Simulation summary

* YMg2Ag (Cmcm): DFT-r2SCAN hyperbolic bandwidth 0.00 eV, average interband dielectric loss factor ε″ over the 800–2500 nm band 41
* orthorhombic PrPd2Ga (Pnma): DFT-r2SCAN mean Bader charge on praseodymium atoms 1.56 e, mean Bader charge on palladium atoms -0.84 e, mean Bader charge on gallium atoms 0.12 e
* monoclinic C8H14O12Sr2 (P2_1/c): r²SCAN+rVV10 single-crystal elastic constant C46 -9.3 GPa
* tetragonal HfAg (P4/nmm): DFT-r2SCAN lightness in the CIE L*a*b* color space 79, redness (a*) 1, CIELAB b* 0.00, CIELAB chroma C* 1
* cubic Ca6PuO8 (Fm-3m): DFT-HSE06 computed band-gap energy 3.6 eV
* triclinic C30H44N2O4 (P-1): DFT-HSE06 computed lowest direct bandgap 2.95 eV, computed band gap with SOC 2.88 eV
* monoclinic NaLi2Nb3N6 (C2/m): DFT-HSE06 computed lowest direct bandgap 2.09 eV, computed band gap with SOC 1.85 eV
* monoclinic Zn(H2PO4)2·2H2O (P2_1/c): r²SCAN+rVV10 bulk elastic modulus 54 GPa